Compound; Space group; System; Method; Remark; Result
triclinic ordered CuIn0.5Al0.5S1.5Se0.5; P1, No. 1; -; DFT-LDA; -; volume 19.6 Å³ per atom
LiNbO3-type NiPbO3; -; -; r2SCAN meta-GGA; "doubtful: the cells may be in different spin or electronic states, so their differences needn't come from the stated change; without LO-TO splitting"; highest optical phonon frequency at Γ 516 cm⁻¹
tetragonal Au2AgIn; P4/mmm, No. 123; -; PET-OMAD-S (machine-learned potential); -; volume 17.9 Å³ per atom
monoclinic PbZn2SeTe2; Cm, No. 8; -; r2SCAN meta-GGA; -; "frequency of the lowest Γ-point optical mode (negative values denote imaginary frequencies) 31.34 cm⁻¹; mean electronic dielectric constant ε∞ 8.172; long-wavelength refractive index n∞ averaged over polarisation directions 2.859"
rhombohedral LaInTe2; R3m, No. 160; -; vdW-DF; -; harmonic mean of the directional hole effective masses 0.322 mₑ
tetragonal TiCo2Pt; P4/mmm, No. 123; -2.25% biaxial strain in the (001) plane; EAM (force field); doubtful: it relaxed to a cell whose proportions differ from the given one's by over 8%; volume 13.2 Å³ per atom
trigonal In2GaP3; P3m1, No. 156; -2.25% biaxial strain in the (0001) plane, other dimensions held; GFN1-xTB (tight binding); -; "E_strain 13.55 meV/atom; ⟨σ∥⟩ (tension positive) -4.050 GPa"
CoP; I41md; -; TASK; -; "mean density of states in a window of roughly ±0.2 eV centred on EF 0.748 states/eV per atom; average vF 3.048 10⁵ m/s"
tetragonal ordered Ta1.5Nb0.5W; P4/mmm, No. 123; -; r2SCAN meta-GGA; without LO-TO splitting; highest optical phonon frequency at Γ 207 cm⁻¹
trigonal ordered Ba0.25Sr1.75Au; P3m1, No. 156; -; r2SCAN meta-GGA; -; "mean density of states in a window of roughly ±0.4 eV centred on EF 0.742 states/eV per atom; highest Γ-point phonon frequency of the simulation cell 110.9 cm⁻¹; enthalpy of mixing ΔH_mix from the P-3m1 end members Ba2Au and Sr2Au 2.340 meV/atom"
LiCa2SbO; P4/mmm; -; HSE06 hybrid DFT; -; calculated electronic band gap 0.96 eV
orthorhombic Mo6B3C; Amm2, No. 38; -1.5% biaxial strain in the (001) plane; r2SCAN+D3(BJ)-ATM+SOC; -; "mean density of states in a window of roughly ±0.2 eV centred on EF 0.481 states/eV per atom; E_strain 6.286 meV/atom; ⟨σ∥⟩ (tension positive) -5.841 GPa"
monoclinic InAl3N3Sb; Pm, No. 6; -; r2SCAN meta-GGA; -; "density ρ 4.627 g/cm³; average nearest-neighbor distance 1.991 Å; lattice constant a 5.259 Å; b-axis lattice constant 3.288 Å; unit-cell edge length c 7.465 Å; ∠(a, c) of the conventional cell 91.29 deg"
Ca2Ag; I4/mmm; -; BLYP; -; Debye temperature ΘD from the average sound velocity 218.2 K
rhombohedral Zr2BiSb; R3m, No. 160; -2.25% uniaxial strain along [0001]; PET-MAD-S 1.6 (machine-learned potential); -; frequency of the lowest Γ-point optical mode (negative values denote imaginary frequencies) 109.5 cm⁻¹
Mo2CuRh; I4/mmm; on the lattice of Mo2IrRh; HSE06 hybrid DFT; -; calculated electronic band gap 0.00 eV
2H-Si0.5Ge0.5; -; -; HSE06 hybrid DFT; -; volume 21.4 Å³ per atom
monoclinic Cd3Se2Te; C2, No. 5; on the lattice of Hg3Se2Te; DFT (PBEsol); -; "average nearest-neighbor distance 2.686 Å; mean distance between the Cd site and its first-shell neighbors 2.735 Å"
orthorhombic Li3ClI2; Imm2, No. 44; +1.5% biaxial strain in the (001) plane; HSE06+BSE; -; refractive index n at 589 nm with electron-hole interaction 1.983
monoclinic Cu2Ge3O8; C2/m, No. 12; -; revPBE0; not the ground state; volume 10.5 Å³ per atom
Na3SeH; Pm-3m; -; r2SCAN meta-GGA; -; volume 18.2 Å³ per atom
tetragonal TiCoSi; P4/nmm, No. 129; -; BEEF-vdW; -; heat of formation -0.71 eV atom⁻¹
tetragonal TiCu3; P4/mmm, No. 123; -; DFT-LDA; doubtful; magnetization M 0.00 Bohr magnetons per atom
hexagonal Zr3In3Al2; P-62m, No. 189; on the lattice of Ti3In3Al2; DFT (PBEsol); -; mean density of states in a window of roughly ±0.2 eV centred on EF 0.613 states/eV per atom
tetragonal ordered Cd0.2Mg0.8S0.8Se0.2; I-4m2, No. 119; -3% biaxial strain in the (110) plane; PET-OMat-S (machine-learned potential); -; "E_strain 7.444 meV/atom; ⟨σ∥⟩ (tension positive) -1.690 GPa"
cubic CaIn2Se4; Fd-3m, No. 227; -; PET-OMat-S (machine-learned potential); -; volume 29.4 Å³ per atom
tetragonal ZnNi2AuN; P4/mmm, No. 123; on the lattice of MgNi2AuN; r2SCAN meta-GGA; -; calculated electronic band gap 0.00 eV
trigonal MgSrAu2Zn2; P-3m1, No. 164; -; vdW-DF-C09; -; calculated electronic band gap 0.00 eV
tetragonal NaAg4Br5; I4/mmm, No. 139; -; GFN1-xTB (tight binding); without LO-TO splitting; highest optical phonon frequency at Γ 170 cm⁻¹
trigonal K2AgIrH6; P-3m1, No. 164; -; HSE06 hybrid DFT; -; "density ρ 4.090 g/cm³; average nearest-neighbor distance 1.958 Å; lattice constant a 5.781 Å; unit-cell edge length c 5.391 Å; average of the 6 shortest interatomic distances from the Ag site 2.249 Å"
orthorhombic ZrSe5; Cmcm, No. 63; -2.4% uniaxial strain along [001]; DFT-LDA; -; volume 24.6 Å³ per atom
tetragonal Nb2PtAu; I4/mmm, No. 139; -; r2SCAN meta-GGA; -; "ρph(300 K) in the ab plane 13.53 μΩ-cm; phonon-limited resistivity along the c axis at 300 K 14.62 μΩ-cm; dimensionless electron–phonon coupling λel-ph 0.465; electron mean free path at 300 K 7.368 nm"